Computed values

Crystal, Space group, Case, Functional, Remark, E_form [eV]
ZnMn3F8, C222, "neutral fluorine vacancy (site 2 of 3), 36-atom cell, from the pure elements", PBEsol, not the ground state, 5.2
ScHCl, R-3m, "neutral native chlorine interstitial, 24-atom cell, from the pure elements", rVV10, -, 1.3
Pd7Ru, Fm-3m, "neutral ruthenium vacancy, 32-atom cell, Ru-rich", r²SCAN, doubtful, 0.3
ZnHgCd2S4, Pmm2, "neutral zinc-on-cadmium antisite defect, 32-atom cell, from the pure elements", rVV10, doubtful: it includes the strain energy of another functional's geometry, -0.5
AuMn2C, P63/mmc, "neutral carbon vacancy, 32-atom cell, from the pure elements", r2SCAN+rVV10, doubtful: it includes the strain energy of another functional's geometry, 0.8
BiZnCoLa2, P4/mmm, "neutral hydrogen interstitial, 30-atom cell, from the pure elements", MACE-MPA-0 (machine-learned potential), -, 0.4
MnCrNb2, Fm-3m, "neutral niobium-on-chromium antisite defect, 32-atom cell, from the pure elements", r²SCAN, -, 0.4
Zr3Ta4C7, P1, "neutral Ta vacancy (site 3 of 4), 42-atom cell, from the pure elements", PBEsol, -, 6.0
ScSr2SbO6, C2/m, "neutral oxygen vacancy (5-fold site), 30-atom cell, from the pure elements", HSE06, doubtful: it includes the strain energy of another functional's geometry, 4.4
AgCu2, I4/mmm, "neutral Cu vacancy, 27-atom cell, Cu-rich", BLYP, doubtful: it includes the strain energy of another functional's geometry, 0.2
Ge6S3SeTe2, P1, "neutral sulfur vacancy (5-fold site), 24-atom cell, from the pure elements", MS0, doubtful: it includes the strain energy of another functional's geometry, 1.8
BiCuPd14, Amm2, "neutral copper-on-palladium antisite defect (site 6 of 7), 32-atom cell, from the pure elements", r2SCAN+SOC, doubtful: it includes the strain energy of another functional's geometry, 0.1
MgCa5, P4/mmm, "neutral oxygen interstitial, 24-atom cell, Ca-rich", r2SCAN+D3(BJ)-ATM, -, -5.7
Zn3Ir2Ti3, P-62m, "neutral zinc-on-titanium antisite defect, 24-atom cell, from the pure elements", HSE06, doubtful: it includes the strain energy of another functional's geometry, 1.2
GaIrBaO6, P312, "neutral hydrogen interstitial, 27-atom cell, from the pure elements", PBEsol, -, -1.4
Cs2PdSeTe, Imm2, "neutral Pd-on-Te antisite, 35-atom cell, from the pure elements", N12, doubtful: it includes the strain energy of another functional's geometry, 2.4
Bi2ZnO6, P-31m, "neutral oxygen vacancy, 27-atom cell, from the pure elements", SOGGA, doubtful: it includes the strain energy of another functional's geometry, 0.5
TaNbWCo9, Amm2, "neutral Ta-on-Co antisite (next to 8 Co, 2 Nb, 1 Ta and 1 W), 24-atom cell, from the pure elements", PBEsol, -, 1.5
Pd4AuZn5, P4/mmm, "neutral Zn-on-Au antisite, 40-atom cell, from the pure elements", N12, doubtful: it includes the strain energy of another functional's geometry, 0.3
Al3RhHf2, R-3m, "neutral aluminum-on-rhodium antisite defect, 24-atom cell, from the pure elements", HSE06, doubtful: it includes the strain energy of another functional's geometry, 1.7
Pd14SnSb, P4/mmm, "neutral Pd vacancy (site 3 of 5), 32-atom cell, from the pure elements", PBEsol, -, 0.6
TaCsP2O8, C2/m, "neutral cesium vacancy, 48-atom cell, from the pure elements", r²SCAN, -, 6.7
Bi2Sr3S4Te2, R-3m, "neutral bismuth-on-tellurium antisite defect, 33-atom cell, from the pure elements", rev-vdW-DF2, doubtful: it includes the strain energy of another functional's geometry, 1.3
Cu4LaCa2Si4, Immm, "neutral copper vacancy (4-fold site), 33-atom cell, from the pure elements", r²SCAN, -, 1.2